DFT results

According to r²SCAN molecular dynamics, the recoil ejection of Mg from the surface of (100) surface of MgO, initially bare, where 2.8 O per nm² are each replaced by 2 F (16.22 eV Mg recoil perpendicular to and away from the surface, outermost site, 4 Mg–F surface bonds, cell area 1.41 nm², 0 K, one run) has a ΔE_pot at 46.64 fs of 12.05 eV and a ΔE_pot at 56.58 fs of 12.26 eV.

According to r²SCAN molecular dynamics, one impact of a neutral 50 eV Ar atom on a-SiO2 with F (reconstructed) (normal impact, line of incidence missing the top F by 0.81 Å and the Si 1.3 Å below the top by 1.47 Å, substrate at 0 K, z measured downward from the highest host atom, z < 0 above) (remark: the total energy wasn't well conserved; one trajectory, not a mean; a learned potential made the glass) has a ΔE_pot at 24.6 fs of 4.81 eV, a ΔE_pot at 31.2 fs of 6.26 eV, a ΔE_pot at 67.4 fs of 19.07 eV, a ΔE_pot at 187.8 fs of 22.63 eV, a ΔE_pot at 421.1 fs of 13.65 eV and a ΔE_pot at 670.5 fs of 8.69 eV.

At the r²SCAN molecular dynamics level, one impact of a neutral 25 eV F atom on bare monoclinic HfO2(-111) (incident along the normal, on a line that passes 0.80 Å from O 1.2 Å below the top and 1.59 Å from Hf 1.2 Å below the top, slab at 0 K, depths below the host's highest atom, negative above it) (remark: one trajectory, not a mean) shows a ΔE_pot at 22.1 fs of 8.78 eV, a ΔE_pot at 29.5 fs of 4.58 eV, a ΔE_pot at 52 fs of 8.90 eV, a ΔE_pot at 120.3 fs of 11.48 eV, a ΔE_pot at 194.5 fs of 10.78 eV and a ΔE_pot at 276.8 fs of 9.71 eV.

According to r²SCAN molecular dynamics, one impact of a neutral 25 eV He atom on structurally rearranged model of a-Si3N4 with F and NH species (along the normal, straight-in line passing 1.77 Å from H (z = +0.7 Å) and 1.30 Å from N (z = 0), z from the top, slab at 0 K, depth convention positive below the host's highest atom) (remark: one trajectory, not a mean; a learned potential made the glass) has a ΔE_pot at 111.1 fs of 5.42 eV.